Computed values

compound & space group & case & theory & remark & work function φ [eV] \\
\hline
MnFe2Co8Ni(010) & No. 35 & 15.7 Å thick film & PBEsol & - & 4.82 \\
CrCoB(110) & No. 69 & 5.3 Å thick film & r2SCAN & doubtful & 4.04 \\
Au2Ag3 & Fdd2 & (010) surface, 10.5 Å film & HSE06 & doubtful: a label or description may not fit the structure that was computed & 4.20 \\
LaPt & - & slab cut parallel to the (110) plane, approximately 13 Å thick & vdW-DF3-opt2 & - & 3.54 \\
ZrPS(100) & No. 129 & 5.3 Å thick film & PBEsol & - & 4.09 \\
Mg2AuSn(110) & No. 123 & 11.5 Å thick film & PBEsol & - & 4.04 \\
TaCu5(110) & No. 123 & 5.7 Å thick film & r2SCAN & - & 4.45 \\
RhCu4Al5 & - & slab cut parallel to the (110) plane, around 9 Å thick, {310} surface in the parent cubic setting, substitutional Ag on the outermost Cu sites & PBEsol & - & 4.22 \\
LaPt3Sb & I4mm & (100) surface, 6.2 Å film & r²SCAN+D3(BJ) & - & 3.79 \\
Mg6La2Ge3 & - & slab cut parallel to the (10-10) plane, film thickness ~7 Å, plane indexed on the ordered lattice, Si replacing the outermost Ge atoms & HSE06 & - & 3.75 \\
ScPtSn & - & slab cut parallel to the (110) plane, approx. thickness 9 Å, Ni instead of the outermost Pt & PBEsol & - & 3.67 \\
RuNiCuAl2 & I4mm & (100) surface, 7.4 Å film & HSE06 & - & 3.95 \\
V5GaAl2(100) & No. 139 & 7.3 Å thick film & r²SCAN+SOC & - & 4.51 \\
Co2AlSi & - & slab cut parallel to the (110) plane, approximately 8 Å thick, indexed in the unit cell of the ordered structure & r2SCAN & doubtful: the cells may be in different spin or electronic states, so their differences needn't come from the stated change & 5.00 \\
Sr3Al2Ge4 & C2/m & (110) surface, 11.8 Å film & r2SCAN & doubtful: the differences between the cells may be largely numerical noise or rounding & 3.09 \\
CaFeNiAs2 & - & slab cut parallel to the (100) plane, approximately 8 Å thick & r2SCAN & not the ground state; doubtful & 4.20 \\
NiAu5(100) & No. 12 & 17.5 Å thick film & HSE06 & - & 5.02 \\
Sc2As & P4/nmm & (001) surface, 22.3 Å film & TASK & - & 1.46 \\
Sn2Se3 & R-3m & sheet, 1 layer & r²SCAN+D3(BJ) & doubtful & 5.06 \\
Y5Ru4Ni(110) & No. 123 & 9.5 Å thick film & optB86b-vdW & - & 3.78 \\
Hf5N4(100) & No. 87 & 7.1 Å thick film & HSE06 & - & 2.61 \\
AgCu7 & - & (100) film, about 7 Å thick, with Ti for the outermost Ag & HSE06 & - & 4.34 \\
SrGe2As2 & - & neutral Sr vacancy in a sheet, 35 atoms per supercell & r2SCAN & doubtful & 4.95 \\
gamma′-TaCo3(311) & - & 5.4 Å thick film & HSE06 & doubtful & 4.28 \\
TiTaNi2Si2(010) & No. 38 & 5.9 Å thick film & LDA & - & 4.76 \\
Nb6WRh(100) & No. 139 & 6.8 Å thick film & r2SCAN & - & 4.42 \\
W3GaAl3Ge2(001) & No. 5 & 13.3 Å thick film & PBEsol & - & 4.42 \\
Nb4ZnSi & P4/mcc & (101) surface, 3.9 Å film & HSE06 & - & 4.08 \\
ScAgSn(10-10) & No. 186 & 11.8 Å thick film & r2SCAN & - & 4.55 \\
Sr2Cu6As5(101) & No. 139 & 12.4 Å thick film & PBEsol & doubtful: the cells may differ in a second way, such as a distortion that only some of them made, so their differences needn't come from the stated change & 4.23 \\
K2RuCl4Br2(101) & No. 139 & 11.4 Å thick film & vdW-DF-C09 & - & 5.48 \\
Sc4AsTe4(010) & No. 12 & 4.0 Å thick film & PBEsol & - & 4.22 \\